Q: What does r2SCAN+U give for VReCl6 (vanadium rhenium chloride) (space group R3)?
A: The V/N is 24.5 Å³ per atom.

Q: What does DFT-HSE06 give for Ag3AsSe3 (space group R3c)?
A: The theoretical E_g^dir is 1.83 eV.

Task: estimate the DFT-HSE06 result for stannite CuZn2GaSe4 (space group I-42m).
Answer: theoretical bandgap energy 1.80 eV

Q: What does DFT-PBE give for VC (vanadium monocarbide) (space group P6_3/mmc)?
A: The mass per unit volume is 5.74 g/cc, the cohesive energy (E_coh) is 7.06 eV per atom and the N(E_F) is 0.30 per eV per atom.
As measured, VC (Fm-3m) has a density of 5.77 g/cm³ (specific gravity). As measured, VC (NaCl type, Fm-3m) has a cohesive energy of 6.875 eV per atom.

Task: estimate the DFT-r2SCAN result for LiLa2TaO6 (lithium lanthanum tantalum oxide) (space group I4/m).
Answer: magnetic moment 0.00 μ_B/atom

Q: What does r2SCAN+U give for CoFe2TcO6 (space group Pna21)?
A: The mass per unit volume is 5.54 g/cc and the decomposition energy (negative if stable) is 39 meV atom⁻¹.

Q: What does DFT-r2SCAN give for Ni2NbGe (nickel niobium germanide) (space group Fm-3m)?
A: The shear modulus μ is 19 GPa and the elastic modulus is 55 GPa.

Task: estimate the DFT-PBE result for TaNiAl (space group F-43m).
Answer: V/N 16.0 Å³ per atom

Q: What does DFT-r2SCAN give for Sr2Nb5O10 (strontium niobium oxide) (space group Amm2)?
A: The magnetic moment is 0.00 μ_B/atom.

Task: estimate the r2SCAN+rVV10 result for BiBeCl5 (space group P-1).
Answer: mass per unit volume 3.78 g/cc, decomposition energy (negative if stable) 1 meV atom⁻¹ and cohesive energy (E_coh) 3.28 eV per atom

Task: estimate the r2SCAN+U result for MnTcO3 (space group R32).
Answer: mass per unit volume 5.93 g/cc

Q: What does DFT-HSE06 give for RbYP2O6 (space group P-31c)?
A: The theoretical bandgap energy is 6.41 eV.

Task: estimate the DFT-r2SCAN result for PbZr(BO3)2 (space group R32).
Answer: V/N 12.5 Å³ per atom

Task: estimate the DFT-r2SCAN result for Mn2ZrSe4 (space group Cmmm).
Answer: mass per unit volume 5.37 g/cc, decomposition energy (negative if stable) 43 meV atom⁻¹ and cohesive energy (E_coh) 4.35 eV per atom

Q: What does DFT-r2SCAN give for TlBa2SbO6 (space group I4/m)?
A: The magnetic moment is 0.00 μ_B/atom.

Q: What does DFT-r2SCAN give for Rb2V4O9 (rubidium vanadium oxide) (space group C2/m)?
A: The V/N is 16.5 Å³ per atom.

Q: What does DFT-r2SCAN give for LiRhV2O6 (lithium rhodium vanadium oxide) (space group Pnnm)?
A: The mass per unit volume is 5.45 g/cc, the decomposition energy (negative if stable) is 134 meV atom⁻¹, the cohesive energy (E_coh) is 5.43 eV per atom and the N(E_F) is 0.36 per eV per atom.

Q: What does DFT-r2SCAN give for intermetallic Ti2CoNi (space group Fm-3m)?
A: The shear modulus μ is 59.5 GPa and the elastic modulus is 159 GPa.

Task: estimate the DFT-r2SCAN result for TiMn6Ge6 (space group P6/mmm).
Answer: formation energy from the elements -0.22 eV per atom

Task: estimate the DFT-r2SCAN result for Rb2O2 (rubidium peroxide) (space group P6_3/mmc) (ISPIN = 1).
Answer: V/N 20.6 Å³ per atom

Task: estimate the r2SCAN+rVV10 result for TlCuS (thallium copper sulfide) (space group Pnma).
Answer: shear modulus μ 9 GPa and elastic modulus 24 GPa

Task: estimate the DFT-r2SCAN result for MnFe4Ru7Ga4 (space group P-43m).
Answer: formation energy from the elements -0.23 eV per atom

Q: What does DFT-r2SCAN give for intermetallic Hf2Zr2Ag5 (space group I4/mmm) (ISPIN = 1)?
A: The theoretical bandgap energy is 0.00 eV.

Task: estimate the r2SCAN+rVV10 result for Na2RaCdAs2 (sodium radium cadmium arsenide) (space group Pmc2_1).
Answer: magnetic moment 0.00 μ_B/atom